DFT results

When BeB12H12 in C2/c is calculated with DFT-r2SCAN, the shear modulus is 7 GPa and the Young's modulus is 16 GPa. When BaYCuSe3 in Cmcm is calculated with HSE06's gap, shifted by Allen-Heine-Cardona theory (r2SCAN) and a learned potential's expansion (of a structure that only it relaxed), the band gap at 300 K, with r2SCAN's phonons is 1.69 eV. We ran DFT-r2SCAN on a neutral Cu vacancy defect (Vac_Cu) in tetragonal Ni4Cu4GaAl7 in P4mm (under copper-rich conditions) and found that its defect formation energy is 0.38 eV. We ran HSE06+D3 on tetragonal Al4GeSiTe2 in I-42m and found that its theoretical band gap is 0.89 eV. We ran DFT-PBEsol on monoclinic LaY3Hf2Ta2N10 in Pm and found that its net moment is 0.00 μB per atom. We ran DFT-r2SCAN on the (0 1 3) orthorhombic Zr2GaSi3 surface in Pmma and found that its surface energy is 1.74 J/m². We ran DFT-r2SCAN on Ti4Nb2SnB10S2 in P-3m1 and found that its volume is 11.2 Å³ per atom. When orthorhombic Pt3Sc2Te3 in Imm2 is calculated with DFT-r2SCAN, the energy of formation is -1.01 eV per atom.